Simulation summary

Crystal; Case; Theory; Ni-Cl internuclear distance for the bond broken in going from reactants to products [Å]; Mayer bond index of the Ni-Cl bond that the reaction cleaves; Al-I internuclear distance for the bond broken in going from reactants to products [Å]; Mayer bond index of the Al-I bond that the reaction cleaves; r(Ni–I) for the bond made in the reaction [Å]; Mayer bond index of the Ni-I bond that the reaction creates
product complex of the gas-phase ligand exchange Ni(tmeda)Cl2 + AlI3 → Ni(tmeda)ClI + AlClI2; "triplet; tmeda: tetramethylethylenediamine"; ωB97X-D3(BJ); 2.49; 0.36; 4.89; 0.00; 2.55; 0.90